Formula & Space group & System & Functional & a [angstrom] & Lattice constant c [angstrom] & Doped-site bond distance d_avg, averaged over the 6 nearest neighbours [angstrom] & ΔV_atom/V_atom [%] \\
\hline
Sr2NI & R-3m, no. 166 & C_N defect, 1 out of 7 & PBEsol & 3.995 & 23.04 & 2.726 & 1.383 \\